First-principles data

crystal & symmetry & functional & lowest Γ-point phonon frequency excluding acoustic modes (imaginary reported as negative) [cm-1] \\
\hline
CuH$_{2}$Li & #123 & MACE-MPA-0 (machine-learned potential) & -440.6 \\
wurtzite cadmium telluride & - & PET-OMat-S+D3(BJ) (machine-learned potential) & 24.60 \\